When the gas-phase ion-pair formation e⁻ + AlH2(SMe) → AlH(SMe)⁺ + H⁻ + e⁻ is calculated with B2GP-PLYP-D3(BJ)//ωB97X-D3(BJ) (remark: not checked against measurements), the thermochemical threshold energy at 0 K is 9.83 eV.